| formula | symmetry | system | functional | result |
|---|---|---|---|---|
| sodium dithiophosphate (Na3PO2S2) | Cm, No. 8 | start: r²SCAN | GW (G0W0 from r2SCAN) | computed band gap 5.99 eV |
| Na3Bi4Sb | P4/mmm, No. 123 | - | r2SCAN+rVV10 | density 7.34 g/cm³; energy above competing phases 67 meV/atom; cohesive energy 2.28 eV/atom; states at Fermi level 0.41 per eV per atom |